Calculated properties

- an O vacancy near the interface of amorphous HfO2 on amorphous Al2O3, 0.9 Å into the amorphous HfO2 from interface 1, total charge +1, reaction: H in the O vacancy → the vacancy + H on a nearby anion: r2SCAN + harmonic transition-state theory (remark: one path at one site in one model; an end point may not be fully relaxed; only H's modes are counted, with one too many at the saddle; no tunnelling; not checked against measurements) k_f,H/k_f,D at 125 °C 0.8, k_f,H/k_f,D at 400 °C 0.9, kinetic isotope effect on the reverse rate constant, k_H/k_D, at 125 °C 1.6, kinetic isotope effect on the reverse rate constant, k_H/k_D, at 400 °C 1.3
- neutral Ti atom interacting with a neutral Pt atom in vacuum, lowest state identified, atoms colliding head-on, vs. initial relative kinetic energy: scalar-relativistic PBE0 (remark: not checked against measurements) closest-approach distance at 300 eV 0.853 angstrom, closest-approach distance at 1000 eV 0.636 angstrom, closest-approach distance at 3000 eV 0.4543 angstrom
- octafluorocyclobutane adsorbed on amorphous InGaZnO4 with 6.9 OH per nm², associative (non-dissociative) adsorption at 0.86 nm⁻²: r2SCAN+rVV10 (remark: one small patch, and a learned potential made the glass; the surface is metastable, as it has a lower form) Bader net charge on the adsorbed molecule or its fragments -0.05 e, vacuum level shift ΔE_vac due to adsorption -0.05 eV
- alpha-aluminum(III) oxide (R-3c), Mg_Al-H_i pair, charge -1, spin 1/2, about C3 symmetry, nucleus: Al with 6 O at 1.86 to 1.98 Å, 3.66 Å from the atom with the most spin, mean of 3 alike: PBEsol on HSE06 geometries (remark: this charge is never the stable one) ²⁷Al nuclear quadrupole coupling constant (NQCC) 1.97 MHz, Voronoi atomic spin population ρ 0.003 electrons
- Mo(110) (clean surface), ordered monolayer of the amine C8H19N (R-NH2 → RNH2*, R = octyl), packing density 4.77 molecules/nm², 1 per supercell: rev-vdW-DF2 (remark: not checked against measurements) SAM formation energy per molecule vs the unfunctionalized surface and gas-phase precursor (negative if exothermic) -1.61 eV, reaction energy per unit area relative to the uncoated surface and gas-phase molecules (negative = favorable) -7.7 eV/nm², work function of the unfunctionalized surface 4.83 eV
- α-cristobalite SiO2(101) with 4.9 single silanols per nm², reaction O-GaMe2* + H2O → O-GaMe(OH)* + CH4 (co-reactant's ligand exchange; following O-H* + GaMe3 → O-GaMe2* + CH4; the grafted Ga is bonded to one O and one OH of the surface), 1.63 nm² cell: ωB97M-V//r2SCAN+rVV10 with a CCSD(T) cluster correction (remark: not checked against measurements) pre-reaction adsorption energy, negative when bound -0.84 eV, reaction energy ΔE, separated reactants → separated products -0.53 eV, energy change from separated reactants to products still adsorbed on the surface -0.70 eV, desorption energy of the gaseous product 0.17 eV
- a-SiCN:H (21 at.% H, Si46N32C26H28), one Xe atom: r2SCAN on r2SCAN+rVV10 geometries (remark: not checked against measurements; the glass is a bond-switching model; in some cells counted from a lower form of the glass) ΔE_sol (free gas → lowest-energy site, negative if exothermic, median over 5 cells) 0.23 eV
- added Nb atom in a-TaN, seeded in the largest open-volume sites and relaxed, site-averaged: r2SCAN (remark: a learned potential made the glass) Q_B(Nb) at the TS of the lowest-E_a hop 1.38 e, Bader volume of Nb at the transition state of the easiest hop 13.5 Å³, Nb magmom at the transition state of the easiest hop 0.0 μ_B, shortest interatomic distance to Nb at the saddle point of the minimum-barrier jump 2.03 angstrom
- CH3NC(CH3)NC(ads) → CH2NC(CH3)NC(ads) + H(ads) on the Ru(10-15) surface: RPBE//rev-vdW-DF2 (remark: not checked against measurements) reaction energy E_rxn, non-interacting separate adsorbates -0.14 eV
- free pair of neutral yttrium atoms, lowest potential curve found, separated-atom asymptote set to zero: scalar-relativistic MP2 (remark: not checked against measurements) two-body interaction energy at 1.6 Å separation 17.73 eV, two-body interaction energy at 1.8 Å separation 7.149 eV, two-body interaction energy at 2 Å separation 2.108 eV, two-body interaction energy at 2.2 Å separation 0.056 eV, two-body interaction energy at 2.4 Å separation -0.633 eV, two-body interaction energy at 2.6 Å separation -0.870 eV
- rupture of the Si–N linkage upon OH⁻ attack on SiF3–NHSiH3 (a molecular model of silicon nitride) in aqueous media, 1 M etchant, 3 more waters treated explicitly, associative channel: ωB97M-V/C-PCM//B3LYP-D4 (remark: this method missed its lab check; in ωB97M-V/SMD it lies below a neighboring minimum, so is no barrier from that side) Gibbs free energy of TS3 (H transfer) relative to the separated reactants at 25 °C -27.1 kJ/mol
- the reaction CH3CO* → CH2CO* + H* on Co(0001): RPBE//rev-vdW-DF2 (remark: not checked against measurements) reaction energy E_rxn, non-interacting separate adsorbates 0.35 eV